Computed values

ordered GaP0.6Sb0.4 [R3m] by HISS → calculated band-gap energy 0.7 eV
S6ScY3 [Cm] by r2SCAN+D3(BJ) → density 3.465 g/cm3, average nearest-neighbor distance 2.607 Å, lattice parameter a 19.20 Å, unit-cell edge length b 3.942 Å, c 6.833 Å, cell angle beta (conventional cell) 110.8 degrees
RbTlCuAuI4 [C2], +1% uniaxial strain along [100] by hybrid DFT (HSE06) (remark: doubtful: the k-points may have missed a band edge, or a crossing of bands) → calculated smallest direct gap 3.788 eV
NbTiPtSe6 [P3m1] by rVV10 → C33 40.98 GPa, C44 14.95 GPa, Voigt-Reuss-Hill Poisson ratio ν_VRH 0.261